Calculated properties

D022 NbPd3 (I4/mmm), +2.4% biaxial strain in the (001) plane / DFT (r2SCAN) / out-of-plane strain ε⊥ for the (001) orientation: -2.630 %